Q: What does r2SCAN meta-GGA give for the Σ5 (310)[001] symmetric tilt grain boundary in C11b WSi2?
A: The smallest distance between two Si atoms is 2.45 angstrom, the shortest silicon-tungsten distance is 2.49 angstrom and the smallest distance between two W atoms is 3.09 angstrom.

Task: estimate the ωB97M-V//ωB97X-D3(BJ) result for the Br⁻ + SnH3⁺ ion-pair channel of gas-phase SnH3Br under electron impact (remark: not checked against measurements).
Answer: thermodynamic energy threshold E_thr at 0 K 7.66 eV

Task: estimate the B2GP-PLYP-D3(BJ)//ωB97X-D3(BJ) result for the gas-phase dissociative ionization e⁻ + Ir(CO)(PH3) → Ir(CO) + PH3⁺ + 2 e⁻ (remark: not checked against measurements).
Answer: thermodynamic energy threshold E_thr at 0 K 11.58 eV

Task: estimate the rev-vdW-DF2//r²SCAN+rVV10 result for the reaction SiH3* → SiH2* + H* (further dissociation; following SiH4 → SiH3* + H*; the grafted Si is bonded to three Ru of the surface) on bare Ru(0001) facet (1.01 nm² cell) (remark: not checked against measurements; other bonds change too; the initial surface has a lower form).
Answer: energy of reaction -0.29 eV

Task: estimate the scalar-relativistic CCSD(T) result for an isolated Mg⁰–Br⁰ atom pair (lowest electronic state found, head-on collision, by centre-of-mass energy) (remark: not checked against measurements; the basis may hold a barely bound electron too tightly).
Answer: distance of closest approach r0 at E = 300 eV 0.697 angstrom

Q: What does r²SCAN+rVV10 give for the reaction Si-C + HBr → Si-Br + H-C of one molecule with one Si-C bond in amorphous SiBCN with 8% H (modelled as Si28B24N54C8H10) (at one 1.77 Å bond picked for a low product, with the attacked Si bonded to 2 N and 1 C, and the leaving C to 1 B and 2 Si at angles of 110° and 117° to the bond, before the molecule comes) (remark: the glass is a bond-switching model)?
A: The Bader charge on Si at the site of attack is 2.78 e and the Bader effective charge of the departing C atom is -2.62 e.

Q: What does LAK on r²SCAN geometries give for a Zn atom (bonded to 4 O; 3.35 Å from the defect) at interstitial H (charge -1; as H on metal; nearest metals Ga at 1.6 Å, Ga at 2.0 Å, Ga at 2.8 Å, Zn at 3.3 Å and In at 3.4 Å) in low-density non-crystalline InGaZnO4 (mass density 4.75 g/cm³) (remark: such values missed their lab check; a learned potential made the glass; usually not the lowest form at this charge)?
A: The QCC C_Q for Zn-67 is -18.8 MHz.

Task: estimate the LAK on r²SCAN geometries result for an O atom (neighbours Zn at 1.99 Å (which has 4 O), Zn at 2.00 Å (4 O), In at 2.10 Å (4 O), In at 2.21 Å (4 O); 2.78 Å from the defect) at an O vacancy (charge +1; the missing O was bonded to 2 In and 1 Zn; nearest metals In at 2.0 Å, Zn at 2.1 Å, In at 2.2 Å, Ga at 3.5 Å and In at 3.5 Å) in non-crystalline In–Ga–Zn oxide with [In]:[Ga]:[Zn] = 4:2:3 (remark: not checked against measurements; a learned potential made the glass; it may ionize in a larger cell; this form is never the stable one in HSE06).
Answer: isotropic component of the ¹⁷O hyperfine tensor -145 MHz, oxygen-17 principal hyperfine parameter A of smallest magnitude -129 MHz, intermediate-magnitude principal value of the ¹⁷O hyperfine tensor -129 MHz and largest-magnitude principal component of the oxygen-17 hyperfine interaction -176 MHz

Task: estimate the r²SCAN on HSE06 geometries result for N-site As (AsN) in alpha-gallium nitride (charge +1, spin 1/2, about C1 symmetry).
Answer: total spin population on the As atoms 0.32 electrons, total spin population on the Ga atoms 0.08 electrons and total spin population on the N atoms 0.59 electrons

Q: What does HISS give for an O vacancy near the amorphous-Al2O3/bixbyite-In2O3(001) interface (2.4 Å into the bixbyite In2O3 from interface 1, total charge 0, reaction: the O vacancy + H2 → 2 H on its cations) (remark: one path at one site in one model; not checked against measurements)?
A: The IS energy referenced to the separated reactants, neutral site and gas-phase H2 is 1.38 eV and the ETS relative to neutral site + H2(g) is 1.78 eV.

Q: What does HSE06-D3(BJ)//r²SCAN+rVV10 give for the etch step *HfF5 + *O + HF(g) + H2O(g) → *HfF5-F + *O-H + H2O(g) (HF splitting its H-F bond over HfF5 and O, with H2O as the proton's relay) on amorphous HfO2 (6.7 F nm⁻²) (at a site where one Hf atom starts bonded to F at 1.89, F at 2.06, F at 2.09, F at 2.15, F at 2.16, O at 1.96 Å, 1.19 nm² cell) (remark: not checked against measurements; a barrierless path may exist; a higher saddle may lie on the way; a lower path may exist; one patch of a glass that a learned potential made; one site of one small amorphous model; the saddle may be that of another motion; the surface is metastable, as it has a lower form)?
A: The energy barrier from the adsorbed state is 0.90 eV, the saddle-point energy relative to the separated reactants is -0.94 eV and the reverse activation energy from the adsorbed products is 0.45 eV.

Q: What does RPBE + a wind-force scattering model give for the vacancy-mediated Al self-diffusion jump in Al3Ni5 (Cmmm) (3.28 Å jump with fractional vector 0, -0.44, 0, from the 4j Al site to an equivalent one, with the a axis shorter than b) (remark: the same calculation in r2SCAN missed its lab check; its sign is often wrong in transition metals)?
A: The wind effective charge–resistivity product K for current along the hop direction (negative if the atom is pushed with the electrons) is 103 micro-ohm cm.